DFT results

1. Sr2Pd3P3 in Immm: r²SCAN C_abs/V of a small sphere in water (400–700 nm) 17 μm²/μm³, C_abs/V of a small sphere in water (700–1350 nm) 9.9 μm²/μm³